First-principles data

We ran DD-PBE0 on HSE06 geometries on a defect pair of Ta substituting for Zr and Ca substituting for Zr in baddeleyite (zirconium(IV) oxide) (charge -2, spin 1/2, about C1 symmetry, nucleus: Zr with 7 O at 2.06 to 2.27 Å, 3.43 Å from the atom with the most spin) (remark: hardly checked against measurements for such a metal; the isotropic part lacks core polarization) and found that its ⁹¹Zr dipolar hyperfine term T (A∥ = a_iso + 2T) is 0.52 MHz.

We ran r2SCAN on HSE06 geometries on Tc substituting for Mg in MgO (magnesium monoxide) (charge +3, spin 1, about D4h symmetry, nucleus: Tc with 6 O at 1.93 to 2.01 Å, part of the defect and with the most spin) and found that its spin-up minus spin-down electron count in the atom's Voronoi cell is 1.524 electrons.